{"formula": "gas-phase reaction OCHNCO → NHCO + CO", "xc": "transition-state theory on PBE0-D3(BJ) with Lindemann falloff", "remark": "the same calculation in ωB97M-V missed its lab check on main-group rates", "log10 k (s⁻¹) at 300 °C in 100 Pa N2": -7.7}